Calculated properties

clean Ru(0001), tricarbonyl(trimethylenemethane)ruthenium adsorbed on a full inhibitor layer of ethanethiol (bound by EtSH → C2H5S* + ½ H2; 6.3 per nm²), less one molecule per cell,, 1.57 nm² cell, gas at 10 Pa / transition-state theory on r²SCAN+rVV10 (remark: not checked against measurements; with estimated vibrations) / log₁₀ of the equilibrium fractional surface coverage of the undissociated molecule at 250 °C, reactions excluded -9.5
non-crystalline Al₂O₃ with 7.2 surface OH groups per square nanometer, (1,3-cyclohexadiene)(p-cymene)ruthenium adsorbed, 1.11 nm² cell, gas at 10 Pa / transition-state theory on optB88-vdW//r²SCAN+rVV10 (remark: not checked against measurements; includes a surface proton's move; one patch of a glass that a learned potential made; the slab has a lower form) / log₁₀ of the equilibrium fractional surface coverage of the undissociated molecule at 250 °C, reactions excluded -1.2
clean Pt(111), MoO2Cl2 adsorbed on a full inhibitor layer of aniline (bound by aniline → aniline*; 1.8 per nm²), less one molecule per cell,, 1.67 nm² cell, gas at 10 Pa / transition-state theory on rev-vdW-DF2//r²SCAN+rVV10 (remark: not checked against measurements; with estimated vibrations) / log₁₀ of the equilibrium fractional surface coverage of the undissociated molecule at 400 °C, reactions excluded -1.6
non-crystalline SiO₂ with 4.1 surface OH groups per square nanometer, Mo(CO)6 adsorbed on a full inhibitor layer of butanoic acid (bound by nPrCOOH + OH* → C4H7O2* + H2O; 3.4 per nm²), 1.45 nm² cell, gas at 10 Pa / transition-state theory on ωB97M-V//r²SCAN+rVV10 (remark: not checked against measurements; one patch of a glass that a learned potential made; the slab has a lower form; with estimated vibrations) / log₁₀ of the equilibrium fractional surface coverage of the undissociated molecule at 250 °C, reactions excluded -7.7